Computed values

Formula	System	Method	Remark	Infrared intensity (per cell, field normal to the surface) [km/mol]
(101)-oriented alpha-cristobalite SiO2 with 4.9 Q3 Si-OH surface sites per nm²	band of the skeletal bend at Si bonded to two C, N and O (mixed with the Si-N stretch of N bonded to two C and Si; skeletal bend at N bonded to two C and Si; one mode per cell) at the reacting site after the step O-H* + SiMe3(NC4H8) → O-SiMe2(NC4H8)* + CH4, 1.6 nm² cell	GGA-PBEsol	not checked against measurements; the product may have lower forms; less sure, as it couples to atoms that were held	30